DFT results

solid Zr(C7H7)2Cl2 (C7H7 has SMILES C=Cc1cc[cH-]c1) (crystalline molecular solid, C2/c symmetry, primitive-cell Z = 2) was studied in rev-vdW-DF2, where its average Zr–Cl bond length equals 2.458 angstrom, its average Zr–C bond length equals 2.527 angstrom, its smallest intermolecular Cl–H separation equals 2.62 angstrom, its shortest H···H contact between neighboring molecules equals 2.18 angstrom and its smallest intermolecular C–H separation equals 2.76 angstrom.

solid Zr(C5H4tBu)2Cl2 (molecular crystal, space group P21, 2 formula units per primitive cell, hypothetical packing copied from the Ti analogue) was studied in rev-vdW-DF2, where its average Zr–Cl bond length equals 2.462 angstrom, its average Zr–C bond length equals 2.533 angstrom, its smallest intermolecular Cl–H separation equals 2.56 angstrom, its smallest intermolecular C–H separation equals 2.65 angstrom and its shortest H···H contact between neighboring molecules equals 2.16 angstrom.